monoclinic hafnium oxide, lanthanum–niobium defect pair (La_Hf–Nb_Hf), charge -1, spin 1/2, about C1 symmetry, nucleus: O with 3 Hf at 2.07 to 2.32 Å, 1 Nb at 2.27 Å and 1 O at 2.37 Å, 2.27 Å from the atom with the most spin; r2SCAN on HSE06 geometries (remark: the sign means little, as η is near 1); C_Q(¹⁷O): 1.29 MHz
monoclinic ZrO2 in P21/c, C on O's site next to Nb on Zr's site, charge 0, spin 1/2, on the O site with 4 Zr at a mean 2.21 Å, about C1 symmetry, nucleus: O with 3 Zr at 2.15 to 2.27 Å and 1 Nb at 2.23 Å, 2.54 Å from the atom with the most spin; r2SCAN on HSE06 geometries (remark: this charge is never the stable one); C_Q(¹⁷O): -1.65 MHz; net spin within the atom's Voronoi cell: 0.064 electrons